HSE06+D3(BJ) run on W4S6TeSe (Pm) (remark: doubtful: it includes the strain energy of another functional's geometry) finished: formation energy referenced to the P2/m phases of W₂S₃Se and W₂S₃Te = 3.016 meV/atom